Computed values

| Compound | Space group | Case | Method | ΔE_ads of CO at the RPA level [eV] |
|---|---|---|---|---|
| Ta2NbRu3 | Pmma | (100) surface | RPA, on RPBE's structures | -1.83 |
| Ho2Ir2Zn | Immm | (112) surface | RPA, on RPBE's structures | -1.52 |
| ordered Hf0.5Zr0.5C | P4/mmm | (110) surface | RPA, on RPBE's structures | -0.81 |
| Hf2CuSi2 | C2/m | (001) surface | RPA, on RPBE's structures | -0.89 |
| Ti10Ga3Sb3 | P-62m | (10-10) surface | RPA, on RPBE's structures | -2.01 |
| NbMo | Pm-3m | (001) surface, sites: 2 | RPA, on RPBE's structures | -2.10 |
| Sc2AgS | Cmcm | (010) surface | RPA, on RPBE's structures | -0.45 |
| Ba5Ga5Pb | P-6m2 | (0001) surface | RPA, on RPBE's structures | -0.39 |
| Pd4Cu5 | Immm | (011) surface | RPA, on RPBE's structures | -1.29 |
| Ni2SbTe | P-6m2 | (10-10) surface | RPA, on RPBE's structures | -0.83 |
| TaNi5Zn2 | I4/mmm | (001) surface, sites: 1 | RPA, on RPBE's structures | -1.18 |
| Lu2Ni2Pb | Cmmm | (010) surface | RPA, on RPBE's structures | -1.43 |
| LaRh6Sb4 | P-6m2 | (0001) surface | RPA, on RPBE's structures | -2.05 |
| Y2NiAl4Si2 | I4/mmm | (001) surface | RPA, on RPBE's structures | -0.73 |
| HfTi3TaN4 | Cm | (010) surface | RPA, on RPBE's structures | -2.77 |
| Nb4ZnGaC2 | P-6m2 | (0001) surface | RPA, on RPBE's structures | -2.19 |